Simulation summary

Ba$_{2}$CuTeSe$_{6}$ (No. 87)
functional: r²SCAN
density of states within about 0.2 eV of the Fermi level: 0.230 states/eV per atom